Calculated properties

- Al8Te2Se3S3 [Cm], -2.25% biaxial strain in the (100) plane: PBE0@PBE calculated electronic band gap 2.2 eV
- WTiO$_{4}$ [#65], uniaxial [001] strain of +2%: PBE calculated electronic band gap 0.0 eV